Calculated properties

[r2SCAN+U] Ca4 Mn7 O24 Sr4 Ti1 (Cm): shortest Mn–O distance = 1.85 Å, shortest Ti–O distance = 1.91 Å, shortest Ca–O distance = 2.37 Å, shortest Sr–O distance = 2.45 Å
[r2SCAN+U+rVV10] Na₂Co₂(C₂O₄)₃·2H₂O (P2₁/c): size of the Co NMR quadrupolar coupling CQ = 106 MHz, highest nuclear quadrupole resonance frequency of cobalt = 22.7 MHz
[r²SCAN] As4 Ni4 Ti3 (Pm) (remark: metallic, and in good metals electrons carry most of the heat): bulk modulus divided by modulus of rigidity = 2.03, longitudinal sound velocity vL = 5.97 km s⁻¹, transverse sound velocity = 3.26 km s⁻¹, mean acoustic wave velocity = 3.63 km s⁻¹, θ_Debye = 444 K, κ_min = 1.2 W/m-K
[r²SCAN] La2Pd4Sn3Ge (P-4m2): density of states at the Fermi level = 0.54 per eV per atom
[r2SCAN+rVV10] K2 Ni1 Se4 Ti1 (C2/c): K 3p orbital occupancy per atom = 6.0, barycentre of the filled part of the K 3p band referenced to the valence band edge Ev = -13.57 eV, Ni 3d orbital occupancy per atom = 8.5, barycentre of the filled part of the Ni 3d band referenced to the valence band edge Ev = -2.36 eV, Ti 3d orbital occupancy per atom = 2.8, barycentre of the filled part of the Ti 3d band referenced to the valence band edge Ev = -1.81 eV
[r²SCAN] Fe1 Ga2 Ir4 Zn1 (P4/mmm): formation enthalpy = -0.4 eV/atom
[r²SCAN] Fe5 Pd1 (Cmmm): mean ε2 over 800–2500 nm (interband only, no Drude term) = 26
[r²SCAN] EuZrF7 (P21): Eu 5d orbital occupancy per atom = 0.9, barycentre of the filled part of the Eu 5d band referenced to the valence band edge Ev = -3.32 eV, Eu 4f orbital occupancy per atom = 6.1, barycentre of the filled part of the Eu 4f band referenced to the valence band edge Ev = -0.54 eV, Zr 4d orbital occupancy per atom = 1.5, barycentre of the filled part of the Zr 4d band referenced to the valence band edge Ev = -3.80 eV
[r²SCAN] Mg2 S8 Ti3 Y1 (R3̄m): average Bader charge of Y = 2.03 e, average Bader charge of Mg = 1.68 e, average Bader charge of Ti = 1.75 e, average Bader charge of S = -1.33 e
[r²SCAN] Fe1 Ir1 Nb1 Ni1 (Pmmm): total magnetic moment per atom = 0.5 μB per atom
[r2SCAN+rVV10 shifted to the HSE06 gap] C30H28N4 (P-1): lowest photon energy with direct absorption coefficient α_dir ≥ 1 μm⁻¹ = 4.05 eV, calculated E_onset − Eg = 0.10 eV, lowest photon energy with direct absorption coefficient α_dir ≥ 10 μm⁻¹ = 4.05 eV, direct absorption coefficient at 589 nm = 0.00 per μm, limiting efficiency of a 0.5-micrometre-thick solar cell based on the direct absorption spectrum = 0.0 %
[r²SCAN] K1 O2 Pb1 (P1̄): calculated lowest direct bandgap = 2.01 eV, calculated band gap in the presence of spin-orbit coupling = 1.91 eV